DFT results

h-Al$_{2}$Ti (100) (3.9-Å-thick slab) was studied in r2SCAN meta-GGA (remark: doubtful: it includes the strain energy of another functional's geometry), where its surface energy per unit area equals 1.87 J/m^2.

Within DFT (PBE), Al$_{2}$NP (11-20) (space group R3m) (5.2-Å-thick slab) is found to have a surface energy per unit area of 0.75 J/m^2.

Measurements on the (001) surface of NaBr (Fm-3m) find a surface energy of 0.178 J/m² ((001) face, extrapolated to 0 K, cleavage or contact angle). B1 sodium bromide (001) (12.1-Å-thick slab) was studied in DFT (PBE), where its surface energy per unit area equals 0.12 J/m^2.

A sheet of GaS (space group R-3m) (3 layers) was studied in PET-OMat-S+D3(BJ) (machine-learned potential), where its cleavage energy E$_{cl}$ equals 0.30 J/m^2.

Within DFT (PBEsol), ordered Sn$_{0.25}$Si$_{0.75}$C (space group P-43m) is found to have a lattice parameter a of 4.523 Å.

A sheet of WMoS2Se2 (space group Cm) (2 layers) was studied in r2SCAN+D3(BJ) (remark: doubtful), where its ionization energy equals 4.91 eV.

A neutral Co-on-Si antisite (next to 6 Co and 3 Ti) in TiCoSi (space group P31m) (27-atom cell) was studied in DFT (PBE), where its N(E) within ~0.4 eV of E$_{F}$ equals 0.796 states/eV per atom.

A neutral Al vacancy in Sc3Al2N5 (space group C2/m) (30-atom cell) was studied in r2SCAN meta-GGA (remark: doubtful: the moment doesn't fit the electron count, so bands are partly filled on this k-mesh), where its computed largest E$_{g}$ near the Fermi energy equals 0.851 eV and its computed highest occupied to lowest unoccupied eigenvalue gap equals 0.000 eV.

Within r2SCAN meta-GGA, an oxygen atom occupying a nitrogen lattice site in cubic gallium nitride (1 out of 16) is found to have a lattice parameter a of 4.518 Å, a mean dopant-site bond length (CN = 4) of 2.027 Å and a lattice volume change on a per-atom basis of 1.338 %.

Within r2SCAN+rVV10, MoSeTe (space group Cm) is found to have a computed direct gap E$_{g}$,dir of 1.083 eV.

ordered Ga$_{0.5}$Al$_{0.5}$As (space group P3m1) was studied in HSE06@PBE, where its computed direct gap E$_{g}$,dir equals 1.424 eV.

Within DFT (PBEsol), a neutral Ge vacancy (next to 1 Ge and 3 Sn) in SnGe (space group P-3m1) (32-atom cell, Ge-rich) is found to have a ΔE$_{f}$ of 1.49 eV.